{"compound": "Si4TiV", "space_group": "#12", "method": "HSE06", "remark": "doubtful: it includes the strain energy of another functional's geometry", "E_form [eV atom⁻¹]": -0.45}
{"compound": "GeRhZr", "space_group": "#62", "method": "OFR2", "remark": "doubtful: it includes the strain energy of another functional's geometry", "E_form [eV atom⁻¹]": -0.96}
{"compound": "AuGa3Pd4Sr2", "space_group": "#115", "method": "PET-MAD-S 1.6 (machine-learned potential)", "E_form [eV atom⁻¹]": -0.71}
{"compound": "Co21NiPt2", "space_group": "#71", "method": "PBEsol", "E_form [eV atom⁻¹]": 0.01}
{"compound": "Ni12Sb3Zn", "space_group": "#123", "method": "PBEsol", "E_form [eV atom⁻¹]": -0.18}
{"compound": "Cr3Pt2W3", "space_group": "#155", "method": "HSE06", "remark": "doubtful: it includes the strain energy of another functional's geometry", "E_form [eV atom⁻¹]": 0.19}
{"compound": "ordered Sr2ZnSb0.5P1.5", "space_group": "#8", "method": "r²SCAN", "E_form [eV atom⁻¹]": -1.06}
{"compound": "GaHf2N", "space_group": "#160", "method": "r2SCAN+D3(BJ)-ATM", "remark": "doubtful: it includes the strain energy of another functional's geometry", "E_form [eV atom⁻¹]": -1.23}
{"compound": "CuNiP2Sr", "space_group": "#119", "method": "SevenNet-l3i5 (machine-learned potential)", "E_form [eV atom⁻¹]": -0.66}
{"compound": "V4W5", "space_group": "C2/m", "method": "MACE-MPA-0 (machine-learned potential)", "E_form [eV atom⁻¹]": -0.09}
{"compound": "ordered HfSe0.25S0.25Te1.5", "space_group": "#156", "method": "optPBE-vdW", "E_form [eV atom⁻¹]": -1.00}
{"compound": "ordered Ta1.5Nb2.5W3", "space_group": "#38", "method": "PET-MAD-S 1.6 (machine-learned potential)", "E_form [eV atom⁻¹]": -0.04}